DFT results

formula & symmetry & method & result \\
\hline
orthorhombic LaSbS$_{3}$ & Pna2$_{1}$ & r2SCAN meta-GGA & theoretical min. direct gap 1.88 eV \\
monoclinic Zn$_{2}$Si$_{2}$As$_{3}$P & C2 & HSE06 hybrid DFT & theoretical min. direct gap 1.79 eV; bandgap calculated with spin–orbit coupling (SOC) 1.74 eV \\
orthorhombic TlAsO$_{2}$ & Pbcm & HSE06 hybrid DFT & theoretical min. direct gap 3.48 eV; bandgap calculated with spin–orbit coupling (SOC) 3.28 eV \\
orthorhombic Hf$_{2}$ZrN$_{4}$ & Pnma & HSE06 hybrid DFT & theoretical min. direct gap 0.60 eV \\
tetragonal BeSnSb$_{2}$ & I-42d & HSEsol & theoretical min. direct gap 0.75 eV; ρ 5.67 g cm⁻³; energy above the convex hull of competing phases -28 meV/atom \\
tetragonal SrS$_{2}$ (strontium disulfide) & I4/mcm & HSE06 hybrid DFT & theoretical min. direct gap 3.03 eV \\
Ba3SeO6 & C2/m & HSE06 hybrid DFT & theoretical min. direct gap 4.62 eV; bandgap calculated with spin–orbit coupling (SOC) 4.54 eV \\
orthorhombic RuSi$_{2}$ & Cmce & HSE06 hybrid DFT & theoretical min. direct gap 1.14 eV; bandgap calculated with spin–orbit coupling (SOC) 1.12 eV \\